compound & case & method & remark & thermodynamic energy threshold E$_{thr}$ at 0 K [eV] \\
\hline
H⁺ fragment ion production via e⁻ + NHBr → NBr + H⁺ + 2e⁻ in the gas phase & - & PBE0-D3(BJ)//ωB97X-D3(BJ) & not checked against measurements & 16.98 \\
the gas-phase dissociative electron attachment e⁻ + ZrF2(OH) → ZrF2 + OH⁻ & - & r2SCAN-D4//ωB97X-D3(BJ) & not checked against measurements; a ground state's spin is unsure & 4.01 \\
reaction Mo(C₆H₆)(CO)₂(g) + e⁻ → Mo(CO)₂⁻(g) + C₆H₆(g) & - & r2SCAN-D4//ωB97X-D3(BJ) & not checked against measurements & 1.45 \\
the gas-phase dissociative ionization e⁻ + VO(OiPr) → VO + OiPr⁺ (rearranged) + 2 e⁻ & - & ωB97M-V//ωB97X-D3(BJ) & not checked against measurements & 9.65 \\
gas-phase dissociative electron attachment e⁻ + HfEt(NMe2) → HfEt + NMe2⁻ & - & PBE0-D3(BJ)//ωB97X-D3(BJ) & not checked against measurements; the spin-orbit correction may lower a closed shell slightly too much & 3.50 \\
O⁺ fragment ion production via e⁻ + AsOF$_3$ → AsF$_3$ + O⁺ + 2e⁻ in the gas phase & - & PBE0-D3(BJ)//ωB97X-D3(BJ) & not checked against measurements & 16.50 \\
reaction MgH(NH$_2$)(g) + e⁻ → MgH⁺(g) + NH$_2$(g) + 2e⁻ & - & ωB97M-V//ωB97X-D3(BJ) & not checked against measurements & 10.54 \\
gas-phase dissociative ionization e⁻ + WMe → W⁺ + CH3 + 2 e⁻ & - & ωB97M-V//ωB97X-D3(BJ) & not checked against measurements & 10.28 \\
gas-phase ion-pair dissociation e⁻ + CaBr$_2$ → CaBr⁺ + Br⁻ + e⁻ & - & ωB97M-V//ωB97X-D3(BJ) & not checked against measurements & 7.04 \\
gas-phase DEA channel RuH$_2$(PF$_3$)$_2$ + e⁻ → RuH$_2$(PF$_3$) + PF$_3$⁻ & - & PBE0-D3(BJ)//ωB97X-D3(BJ) & not checked against measurements & 1.96 \\
gas-phase ion-pair formation e⁻ + PhOMe → Ph⁻ + OCH3⁺ (rearranged) + e⁻ & parent molecule: anisole & PBE0-D3(BJ)//ωB97X-D3(BJ) & not checked against measurements & 10.60 \\
the gas-phase dissociative ionization e⁻ + COF2 → CF2⁺ + O + 2 e⁻ & - & ωB97M-V//ωB97X-D3(BJ) & not checked against measurements & 18.13 \\
the gas-phase dissociative ionization e⁻ + Zn(NiPr2) → Zn + NiPr2⁺ (rearranged) + 2 e⁻ & - & B2GP-PLYP-D3(BJ)//ωB97X-D3(BJ) & not checked against measurements & 5.61 \\
gas-phase dissociative ionization e⁻ + SiMe(NMe2)3 → SiMe(NMe2)2 + NMe2⁺ + 2 e⁻ & - & B2GP-PLYP-D3(BJ)//ωB97X-D3(BJ) & not checked against measurements; a ground state's spin is unsure; the ion is taken intact, though it has a lower isomer & 12.98 \\
the gas-phase ion-pair formation e⁻ + Al(CF3)2 → Al(CF3)⁺ + CF3⁻ + e⁻ & - & ωB97M-V//ωB97X-D3(BJ) & not checked against measurements & 8.31 \\
the gas-phase dissociative electron attachment e⁻ + SiHCl3 → SiCl3⁻ + H & - & B2GP-PLYP-D3(BJ)//ωB97X-D3(BJ) & not checked against measurements & 0.96 \\
gas-phase NCO⁺ formation via e⁻ + SiF(NCO) → SiF + NCO⁺ + 2e⁻ & - & B2GP-PLYP-D3(BJ)//ωB97X-D3(BJ) & not checked against measurements & 16.71 \\
gas-phase DEA channel Te(CF$_3$)$_2$ + e⁻ → Te(CF$_3$) + CF$_3$⁻ & - & B2GP-PLYP-D3(BJ)//ωB97X-D3(BJ) & not checked against measurements & 0.41 \\
the gas-phase dissociative ionization e⁻ + SnF3(NH2) → SnF3⁺ + NH2 + 2 e⁻ & - & CCSD(T)//ωB97X-D3(BJ) & not checked against measurements & 13.31 \\
Cl⁺ fragment ion production via e⁻ + ZrCl$_3$(NH$_2$) → ZrCl$_2$(NH$_2$) + Cl⁺ + 2e⁻ in the gas phase & - & ωB97M-V//ωB97X-D3(BJ) & not checked against measurements & 17.93 \\
the gas-phase dissociative electron attachment e⁻ + InFI → InI⁻ + F & - & r2SCAN-D4//ωB97X-D3(BJ) & not checked against measurements & 2.30 \\
gas-phase ion-pair dissociation e⁻ + RuO$_2$I$_2$ → RuOI$_2$⁺ + O⁻ + e⁻ & - & ωB97M-V//ωB97X-D3(BJ) & not checked against measurements & 11.40 \\
gas-phase dissociative ionization e⁻ + TiCl(NMe2)2 → Ti(NMe2)2 + Cl⁺ + 2 e⁻ & - & r2SCAN-D4//ωB97X-D3(BJ) & not checked against measurements & 18.16 \\
the gas-phase dissociative ionization e⁻ + NHCl2 → NCl2 + H⁺ + 2 e⁻ & - & CCSD(T)//ωB97X-D3(BJ) & not checked against measurements & 16.98 \\
I⁺ fragment ion production via e⁻ + GaHI → GaH + I⁺ + 2e⁻ in the gas phase & - & CCSD(T)//ωB97X-D3(BJ) & not checked against measurements & 11.86 \\
gas-phase dissociative electron attachment e⁻ + SiF3(Me-amd) → SiF2(Me-amd)⁻ (rearranged) + F & Me-amd: N,N'-dimethylacetamidinato & PBE0-D3(BJ)//ωB97X-D3(BJ) & not checked against measurements & 5.20 \\
the gas-phase dissociative ionization e⁻ + ZnCl(dmae) → Zn(dmae) + Cl⁺ + 2 e⁻ & dmae: 2-dimethylaminoethoxo & PBE0-D3(BJ)//ωB97X-D3(BJ) & not checked against measurements & 17.63 \\
dissociative electron capture by gaseous MoF$_3$Cl$_3$ to give MoF$_2$Cl$_3$ + F⁻ & - & r2SCAN-D4//ωB97X-D3(BJ) & not checked against measurements & 0.18 \\
gas-phase dissociative ionization e⁻ + Ru(EtCp)Et(CO)2 → Ru(EtCp)(CO)2⁺ (rearranged) + C2H5 + 2 e⁻ & - & B2GP-PLYP-D3(BJ)//ωB97X-D3(BJ) & not checked against measurements & 8.95 \\
the gas-phase dissociative ionization e⁻ + RuCp(CO)2 → Ru(CO)2⁺ + Cp + 2 e⁻ & - & PBE0-D3(BJ)//ωB97X-D3(BJ) & not checked against measurements & 11.51 \\
the gas-phase dissociative ionization e⁻ + SnMeCl2 → SnMeCl + Cl⁺ + 2 e⁻ & - & ωB97M-V//ωB97X-D3(BJ) & not checked against measurements & 15.50 \\
gas-phase dissociative electron attachment e⁻ + SiMe(NC4H8) → SiMe + NC4H8⁻ & ligand: pyrrolidino & ωB97M-V//ωB97X-D3(BJ) & not checked against measurements & 3.53 \\